DFT results

According to RPBE//rev-vdW-DF2, the overall reaction MoF5(g) + (5/3) (CH3)2NNH2(g) → Mo(s) + (5/3) CH3NCH2(g) + (5/6) N2(g) + 5 HF(g) (remark: this method missed its lab check, putting depositions too far uphill) has an electronic energy change of the reaction, ΔE of 1.02 eV, a reaction free energy ΔG(T = 200 °C, p<sub>i</sub> = 1 bar for each gas) of -2.50 eV, a reaction free energy ΔG(T = 300 °C, p<sub>i</sub> = 1 bar for each gas) of -3.16 eV and a reaction free energy ΔG(T = 400 °C, p<sub>i</sub> = 1 bar for each gas) of -3.83 eV.
At the r2SCAN level, Au (space group Fm-3m) (in tension along [110], other stresses relaxed) shows a d(Au–Au) (most elongated Au–Au bond, tensile strain ε = 0%) of 2.917 Å, a d(Au–Au) (most elongated Au–Au bond, tensile strain ε = 1%) of 2.946 Å, a d(Au–Au) (most elongated Au–Au bond, tensile strain ε = 2.5%) of 2.990 Å, a d(Au–Au) (most elongated Au–Au bond, tensile strain ε = 3.1%) of 3.008 Å, a d(Au–Au) (most elongated Au–Au bond, tensile strain ε = 3.8%) of 3.026 Å and a d(Au–Au) (most elongated Au–Au bond, tensile strain ε = 4.3%) of 3.041 Å.